Computed values

- HfTaNbTe6 (Cm): SOGGA (remark: doubtful: it includes the strain energy of another functional's geometry) energy of mixing from HfTa2Te6 and HfNb2Te6 in the C2/m structure -1.172 meV/atom